Simulation summary

monoclinic HfO2, nitrogen–vacancy complex (N_{O}–V_{O}), charge +1, on the O site with 3 Hf at 2.04 to 2.14 Å and the O site with 4 Hf at 2.14 to 2.25 Å, atom: O with 4 Hf at 2.02 to 2.29 Å, 4.1 Å from the defect | HSE06 ΔSCF on r2SCAN geometries (remark: such values missed their lab check) | O 1s core-level shift relative to the same site in the perfect crystal 0.60 eV | O 1s core-level shift with respect to the site-averaged pristine bulk value 0.86 eV
amorphous In-Zn-O with In:Zn = 1:1, Zn atom (bonded to 4 O at 1.95 to 2.00 Å), defect-free, melt-quenched sample 3 | HSE06 on r2SCAN geometries (remark: such values missed their lab check; a learned potential made the glass) | ⁶⁷Zn quadrupole coupling constant (C_Q) 10.0 MHz
MIM structure with a monoclinic HfO2(010) dielectric, TiN(001) electrodes and 3.7 × 10¹⁴ cm⁻² of excess O, Ti atom (bonded to 5 N at 2.06 to 2.13 Å; 2.2 Å from the defect's centre; 2.1 Å into the electrode from the electrode's outer plane) at an N vacancy (4.2 Å into the electrode from the electrode's outer plane) in a stack | r2SCAN (remark: one small model of the interface) | Bader atomic charge QB(Ti) in the electronic ground state 1.60 e
SiH3Br* dissociation to SiH2Br* + H* at the (110) surface of molybdenum | optB88-vdW//rev-vdW-DF2 (remark: not checked against measurements) | ΔE_rxn (species adsorbed separately) -0.42 eV
bare Ru(0001), bis(cyclopentadienyl)ruthenium adsorbed on a full inhibitor layer of trimethoxy(propyl)silane (bound by Si(nPr)(OMe)3 → SiC6H15O3* + ½ H2; 1.9 per nm²), less one molecule per cell,, 1.57 nm² cell, gas at 10 Pa | transition-state theory on r2SCAN+rVV10 (remark: not checked against measurements; it binds more strongly between the inhibitors; rates may be too high at low temperature; with estimated vibrations) | log10 of the equilibrium site occupancy (fraction of sites) by the intact molecule at 250 °C, neglecting reactions -3.2
ZrN (space group Fm-3m), silicon diffusion by exchange with a vacancy, substitutional on the Zr site, paired with V_Zr | r2SCAN (remark: not checked against measurements) | solute–vacancy binding energy (positive = attractive) 0.58 eV
gas-phase reaction WCl6 → WCl5 + Cl | PBE0-D3(BJ) (remark: spin-orbit coupling is treated only roughly) | enthalpy of reaction at 298 K 213.5 kJ/mol | ΔrS at 298 K, 1 bar 158 J/(mol K)
non-crystalline InGaZnO4, O atom (bonded to 2 In and 1 Ga; 3.28 Å from the defect) at interstitial H (charge +1; as a hydroxyl; nearest metals Ga at 2.3 Å, In at 2.6 Å, Ga at 2.6 Å, Zn at 2.7 Å and Ga at 2.9 Å) | r2SCAN (remark: not checked against measurements; a learned potential made the glass; without the cell's charged background, about 0.2 eV higher per unit of positive charge; with the core hole its sign may differ) | O 1s binding energy shift in the initial-state approximation, relative to the O mean in the pristine film 0.19 eV | initial-state oxygen 1s core-electron binding energy minus that of the same atom without the defect 0.02 eV